First-principles data

Calculations on adsorption structure of HfCl4 on bare, non-hydroxylated m-ZrO2(001) (molecular adsorbate, areal density 0.93 nm⁻²) with r²SCAN+rVV10 (remark: partly dissociated, with a bond stretched by over 18%; the surface is metastable, as it has a lower form; a bond of the surface opens) yield a shortest Cl-Zr bond length between adsorbate and surface of 2.63 Å, a shortest Hf-O bond length between adsorbate and surface of 1.97 Å and a largest change in d(Hf–Cl) from the free to the adsorbed molecule of 0.448 Å.